{"formula": "gaseous SiCl3F", "xc": "PBE0-D3(BJ)", "dipole moment (magnitude) [D]": 0.56, "highest occupied molecular orbital energy [eV]": -9.64, "calculated HOMO/LUMO gap, ΔE(H-L) [eV]": 8.96, "zero-point energy, E_ZPE [kJ/mol]": 22.6, "S⦵ at 298 K [J/(mol K)]": 332}
{"formula": "PtAl", "sg": "P213, cubic", "case": "V_Al center", "xc": "RPBE", "remark": "the same calculation in r2SCAN missed its lab check on diffusion in compounds", "effective E_f of the defect in stoichiometric material at 300 °C [eV]": 1.47}
{"formula": "tetragonal (P42/nmc) phase of HfO2 doped with Mg on 9.38% of cation sites, with 4.69% of the O sites vacant for charge compensation", "case": "stress-free, one quasi-random Hf29Mg3O61 cell", "xc": "r2SCAN+rVV10", "remark": "the tetragonal cell is distorted, and is tetragonal only on average; nearer to cubic than to tetragonal", "Mg effective coordination number": 5.3, "average bond length of Mg [Å]": 2.114, "Hf effective coordination number": 6.7, "average bond length of Hf [Å]": 2.130, "O effective coordination number": 3.5, "average bond length of O [Å]": 2.132}
{"formula": "gaseous nitrosyl fluoride (FNO)", "case": "F atom (bonded to N), isolated molecule", "xc": "RPBE ΔSCF on r2SCAN+rVV10 geometries", "vacuum-referenced F 1s core-level binding energy calibrated against one experimental peak [eV]": 691.80, "F 1s binding energy shift relative to F bonded to H in gas-phase HF [eV]": -2.51}